formula & symmetry & system & theory & result \\
\hline
orthorhombic ordered K0.5Na0.5LiTe & Pmma & (110) face, 7.0 Å thick & PBEsol & mean distance to the nearest neighbour 2.862 Å; distance between the film's outermost nuclei 5.098 Å; shortest distance between two atoms 2.621 Å \\
tetragonal trinickel tetrasulfide & I41/amd & substitutional Co on the Ni site (Co_Ni) (6-fold site), 1 in every 12 substituted & PBEsol & density of states within about 0.4 eV of the Fermi level 0.555 states/eV per atom \\
La2SnS5 & Pbam & (100) surface, 4.0 Å film & PET-OMAD-S (machine-learned potential) & surface energy 0.31 J/m² \\
tetragonal bismuth orthoarsenate & I41/a & (001) face, 5.8 Å thick & HSE06 & calculated band gap 4.01 eV \\
tetragonal magnesium dicarbide & I4/mmm & (001) face, 14.1 Å thick & PBE & ionization energy 6.89 eV \\
W2S3Se & P3m1 & Cr substituting for W (next to 6 S), 1 in 8 & MACE-MPA-0+D3(BJ) (machine-learned potential) & substitution energy 1.20 eV \\
PbRe2O6 & R-3m & - & PBE & formation energy -1.46 eV per atom \\
orthorhombic TaMn & Cmmm & (100) face, 11.1 Å thick & PBE & magnetic moment 0.69 μB per atom \\